bare Mo(110) against amorphous HfO2 having 6.7 F·nm⁻², initial uptake of MoO2Cl2 with no inhibitor, p_precursor = 10 Pa / transition-state theory on optB88-vdW//r²SCAN+rVV10 (no better than guessing on published processes) (remark: r2SCAN+rVV10 missed its lab check on sticking probabilities; first steps on ideal surfaces, not a film's selectivity; one patch of a glass that a learned potential made; the limits are for a further step that takes 1 s or no time; the slab has a lower form; this approach missed its lab check on selectivity; uptake on Mo(110) may be too high) / lower limit of the decadic logarithm of the Mo(110)/fluorinated HfO2 uptake rate ratio at 250 °C 0.0 / lower limit of the decadic logarithm of the Mo(110)/fluorinated HfO2 uptake rate ratio at 400 °C 0.4 / lower limit of the decadic logarithm of the Mo(110)/fluorinated HfO2 uptake rate ratio at 550 °C 1.0 / maximum estimated log10 of the Mo(110) to fluorinated HfO2 uptake-rate ratio at 250 °C 1.1 / maximum estimated log10 of the Mo(110) to fluorinated HfO2 uptake-rate ratio at 400 °C 4.6 / maximum estimated log10 of the Mo(110) to fluorinated HfO2 uptake-rate ratio at 550 °C 6.9